According to HSE, the H-decorated •Ge≡Ge_3 center in the near-interface region of a GeO2/Ge(001) stack (z = 1.4 Å into Ge, with z = 0 at interface 2) (remark: one site in one model; a lower structure may be missing; not checked against measurements) has a ΔE_pass (molecular H2 reference, E_F at Ge midgap, negative if exothermic) of -0.34 eV.
According to r²SCAN, a Si dangling bond (backed by two Si and one O) with added H near the interface of Al-doped HfO2/SiO2 on Si(001) (0.6 Å into the Si from interface 1, the upper (001) face of Si against SiO2) (remark: one site in one model; a lower structure may be missing; the same calculation in HSE06 missed its lab check) has a ΔE_pass (molecular H2 reference, E_F at Si midgap, negative if exothermic) of -1.31 eV.
At the r²SCAN level, Cu_Ga with added H near the a-SiO2/a-InGaZnO4 interface (in the amorphous InGaZnO4, 2.8 Å away from interface 1) (remark: one site in one model; includes a wider rearrangement of the stack; not checked against measurements) shows a reaction energy of passivation with H2 as the atomic reservoir, E_F at midgap of amorphous InGaZnO4 (negative if exothermic) of -1.83 eV.
According to r²SCAN, a Ga vacancy containing 3 extra H near the interface of an amorphous Al2O3 film on amorphous InGaZnO4 (in the amorphous InGaZnO4, 2.2 Å away from interface 1) (remark: one site in one model; an unsure charge correction; the passivant doesn't stay bonded at the defect; the defect moves or rebonds away from this site; its depth differs with its charge; not checked against measurements) has a reaction energy of passivation with H2 as the atomic reservoir, E_F at midgap of amorphous InGaZnO4 (negative if exothermic) of -6.36 eV.
At the HISS level, an N dangling bond (backed by two Si) with added H near the interface of Si3N4 on the polar faces of GaN (GaN(0001)/a-Si3N4, Ga face, interface 1, distance 2.7 Å into a-Si3N4) (remark: one site in one model; a lower structure may be missing; not checked against measurements) shows a defect passivation energy with a reservoir of H2 molecules and a mid-gap Fermi level in GaN (negative for an exothermic reaction) of -2.31 eV.
At the r²SCAN level, a near-interface B–H complex (B on the Si site) in SiO2/Si(001) (z = 0.6 Å into Si, with z = 0 at interface 1) (remark: one site in one model; not checked against measurements) shows a ΔE_pass (molecular H2 reference, E_F at Si midgap, negative if exothermic) of -0.90 eV.
According to HSE, Al on Ga's site with added H near the interface of amorphous Al2O3 on β-Ga2O3(-201) (7.0 Å into β-Ga2O3 from interface 1) (remark: one site in one model; its depth differs with its charge; not checked against measurements) has a passivation reaction energy (negative if exothermic) exchanging atoms with H2 molecules (Fermi level at mid-gap of β-Ga2O3) of -0.96 eV.